Calculated properties

Formula  Symmetry  Case  Functional  Calculated E_gap [eV]
ZrBeSi  P6_3/mmc  -  revTPSS  0.0
CrTi2TaC4  Cmmm  -  PBE  0.0
Ta4N5  I4/m  -1% biaxial strain in the (110) plane  PBEsol  0.0
RbAlSiO4  P63  +3% uniaxial strain along [11-20], other dimensions held  HSE06@PBE  6.1